Formula; Case; Theory; Remark; Electric quadrupole coupling constant C_Q of the O-17 nucleus [MHz]; Asymmetry parameter η of the electric field gradient tensor
a-InGaZnO4 (cooling rate 270 K/ps); "O atom (bonded to 2 In and 2 Ga; 3.01 Å from the defect) at an O vacancy (charge 0; the missing O was bonded to 1 In, 1 Ga and 2 Zn; nearest metals Zn at 1.7 Å, Zn at 1.7 Å, Ga at 1.7 Å, In at 2.4 Å and In at 3.4 Å)"; r²SCAN; "such values missed their lab check; a learned potential made the glass; includes a lasting rearrangement of the glass"; 2.13; 0.66